Calculated properties

| Formula | Case | Method | Remark | Stretched Si-Cl bond length in the TS geometry (bond breaking) [Å] | ν_imag of the transition state (magnitude, slab frozen) [1/cm] | net Bader charge of the adsorbate at the transition state [e] | ZPE correction to the forward barrier [eV] |
|---|---|---|---|---|---|---|---|
| splitting of surface-bound SiCl4 into adsorbed SiCl3 and one chlorine adatom on the silicon-terminated (110) face of Mo3Si precovered with 11.8 nitrogen atoms per square nanometer | periodic surface cell of 1.35 square nanometres | rev-vdW-DF2 | the layer has a lower arrangement that the search missed; the surface itself rearranges; counts from the reactant's rearranged layer; may include a further rebuilding of the surface | 2.13 | 88 | -0.10 | -0.01 |